First-principles data

Within DFT (PBE), TiTaSiGe (Pmmm) (-2% uniaxial strain parallel to [100]) is found to have a lattice constant a of 3.543 Å, a lattice constant b of 4.673 Å, a lattice constant c of 7.673 Å, a density of 8.615 g/cm³, a mean distance to the nearest neighbour of 2.596 Å and a shortest distance from Ge to its first shell of neighbours of 2.579 Å. NiAg (R-3m) was studied in DFT (PBEsol), where its lowest optical phonon at the zone centre (negative if imaginary) equals 114.8 cm⁻¹.